Within DFT (r2SCAN), rhombohedral La2Rh3Zn [#166] is found to have a heat of formation of -0.75 eV/atom. AgAlTiSe4 [I-4] was studied in DFT (PBEsol), where its heat of formation equals -0.67 eV/atom. Within DFT (PBEsol), monoclinic Ni3Ir2Si5 [#12] is found to have a heat of formation of -0.41 eV/atom. Within DFT (PBEsol), tetragonal Nb2Fe3 [#139] is found to have a heat of formation of -0.04 eV/atom. CrVO4-type aluminum phosphate was studied in hybrid DFT (HSE06) (remark: doubtful: it includes the strain energy of another functional's geometry), where its heat of formation equals -2.75 eV/atom. As measured, AlPO4 (phase not stated) has a formation enthalpy of -1733.8 kJ/mol (single crystal, 298 K). Within rMS-RPBEl, tetragonal TiNbMo6 [#123] (remark: doubtful: it includes the strain energy of another functional's geometry) is found to have a heat of formation of -0.11 eV/atom. Within SevenNet-0 (machine-learned potential), cubic LaZn3O4 [#223] is found to have a heat of formation of -1.77 eV/atom. Within DFT (r2SCAN), BAl2N2As [P3m1] is found to have a heat of formation of -1.02 eV/atom.